Simulation summary

crystal; theory; log₁₀ τ_SRH [s]
Ca center in 4-nm-thick Ga₂₄In₁₂N₃₆; HSE06 multiphonon and radiative capture coefficients in Shockley-Read-Hall statistics; -4.12
Hg in a 1000 nm Ga₁₇In₁₉N₃₆ layer doped at 1 × 10¹⁸ cm⁻³; HSE06 multiphonon and radiative capture in SRH statistics; -8.50
400 nm thick Ga₂₀In₁₆N₃₆ with a doping level of 1.6E17/cm³ and containing Li-O centers; HSE06 multiphonon and radiative capture in SRH statistics; -9.18